Al(C2H5)2Cl* → Al(C2H5)2* + Cl* on the Al-terminated Al3Ta(110) surface | RPBE//rev-vdW-DF2 (remark: this method puts whole depositions too far uphill) | reaction energy (each species adsorbed separately) 0.24 eV
InGaZnO4 (amorphous), O atom (bonded to 1 In, 1 Ga and 1 Zn; 2.83 Å from the defect) at interstitial H (charge -1; as H on metal; nearest metals Ga at 1.6 Å, Ga at 2.1 Å, Zn at 3.3 Å, In at 3.3 Å and Ga at 3.3 Å) | r²SCAN (remark: not checked against measurements; a learned potential made the glass; usually not the lowest form at this charge; without the cell's charged background, about 0.2 eV higher per unit of positive charge; with the core hole its sign may differ) | initial-state O 1s binding-energy shift (relative to its element's mean in the defect-free film) -0.23 eV | initial-state O 1s binding-energy shift (relative to the same atom without the defect) 0.10 eV
decomposition of surface-bound cyclo[C(C(C)(CH2))CHCHC(CH2)CHCH] to adsorbed cyclo[C(C(C)(CH))CHCHC(CH2)CHCH] and adsorbed H over Ru(0001) | r2SCAN+rVV10//rev-vdW-DF2 (remark: not checked against measurements) | reaction energy (each species adsorbed separately) 0.05 eV
a-SiO2 slab with 4.1 surface OH per nm², reaction O-H* + Ru(cymene)(chd) → O-Ru(chd)(cymene·H)* (Ru(cymene)(chd) = (1,3-cyclohexadiene)(p-cymene)ruthenium), supercell area 1.45 nm², p_gas = 10 Pa | transition-state theory on optB88-vdW//r2SCAN+rVV10 (remark: r2SCAN+rVV10 missed its lab check on sticking probabilities; a lower path may exist; one patch of a glass that a learned potential made; the adsorbed and transition states count from slightly different forms of the surface; the product can fall back, so it assumes a further step that takes 1 s; the reference surface relaxed to a lower form; the slab has a lower form; with estimated vibrations) | log10 of the net rate per site in s⁻¹, ignoring competing reactions (150 °C) -5.0 | log10 of the net rate per site in s⁻¹, ignoring competing reactions (250 °C) -5.4 | log10 of the net rate per site in s⁻¹, ignoring competing reactions (350 °C) -7.1 | log10 of the net rate per site in s⁻¹, ignoring competing reactions (450 °C) -8.4
one fluorine atom introduced into the amorphous Ti35Si22N43 structure, average over structural realizations | r²SCAN (remark: not checked against measurements; the glass itself settled at a site, which makes this unsure; a learned potential made the glass) | zero-point correction to the solution energy at the most stable site (from F2 gas) 0.02 eV | zero-point correction to the activation energy of diffusion -0.01 eV
V_O defect in the interface region of a-Al2O3 on a-In3GaZn2O8, 5.2 Å into the amorphous Al2O3 from interface 1, total charge +1, reaction: H in the O vacancy → the vacancy + H on a nearby anion | r²SCAN (remark: one path at one site in one model; only H's modes are counted; not checked against measurements) | zero-point correction to the forward barrier (with hydrogen) -0.040 eV | zero-point correction to the forward barrier (with deuterium) -0.028 eV | zero-point correction to the reverse barrier (with hydrogen) -0.143 eV | zero-point correction to the reverse barrier (with deuterium) -0.101 eV | zero-point correction to the reaction energy (with hydrogen) 0.103 eV | zero-point correction to the reaction energy (with deuterium) 0.073 eV
aqueous cleavage of the Ga-N bond of [Ga(OH)3-NH2]⁻ (a cluster model of GaN in an alkali) by acid hydrolysis with H3O⁺, 3 extra explicit H2O, [etchant] = 1 M, hydrolysis pathway | ωB97M-V/C-PCM//B3LYP-D4 (remark: this method missed its lab check; the change with temperature is unreliable; the metal has fewer neighbors than in many solids, so may react far more easily than its film; the metal may hold too few waters; ωB97M-V's barriers on metals are below measured ones) | log10 of the Eyring rate per bond in s⁻¹ (80 °C, 1 mol/L of etchant) 7.8 | log10 of the Eyring rate per bond in s⁻¹ (160 °C, 1 mol/L of etchant) 8.8
gaseous LaCl2(NMe2)⁺, doublet, cation of: dichloro(dimethylamido)lanthanum | ωB97X-D3(BJ) | Hirshfeld charge on the La atom 1.12 e | Hirshfeld charge on each Cl atom -0.24 e | Hirshfeld charge on the dimethylamido ligand 0.36 e | Hirshfeld spin population on the La atom 0.03 | Hirshfeld spin population on each Cl atom 0.00 | Hirshfeld spin population on the dimethylamido ligand 0.96
corundum (alumina), gallium replacing aluminum (Ga(Al)), total magnetization (μB): 0 for q = 0, 1 for q = -1 | DD-r2SCAN (remark: one charge is never the lowest (negative U); from an extrapolated curve; such barriers missed their lab check, and real ones can be far lower) | classical capture barrier from the configuration-coordinate curves (electron capture at charge 0) 0.13 eV | Marcus capture barrier (electron capture at charge 0) 0.13 eV
CH2C(CH2)NC adsorbed on Ni-terminated δ-Ni2Si(100) (axes b < a < c) | rev-vdW-DF2 (remark: this method missed its lab check) | formation energy (against CH4(g), NH3(g) and H2(g)) 4.83 eV
an isolated pair of neutral P and Os atoms, lowest electronic state found, relative to the separate atoms | scalar-relativistic r2SCAN (remark: not checked against measurements) | interaction energy (0.6 Å apart) 877.8 eV | interaction energy (0.7 Å apart) 517.8 eV | interaction energy (0.8 Å apart) 316.4 eV
NF3 on Ge(100)-(2×1) with each dimer atom capped by a single Cl, coverage 0.78 per nm², reacted: split into NF2 (on Ge) and F (on Ge), 1 F-N bond opened | HSE06-D3//r2SCAN+rVV10 (remark: not checked against measurements; other products may be lower) | reactive adsorption energy from the gas (negative if exothermic) -1.00 eV